Calculated properties

Crystal	Symmetry	Functional	V/N [Å3/atom]
Pt3Ag2Cu2	C2/m	PET-OMAD-S (machine-learned potential)	14
orthorhombic ZnTaNbN₄	Imma	WC	12
Cs2K2OsO4	C2/m	MACE-MPA-0 (machine-learned potential)	23
orthorhombic Ca₆Pt₅Ag	Cmmm	PBEsol	21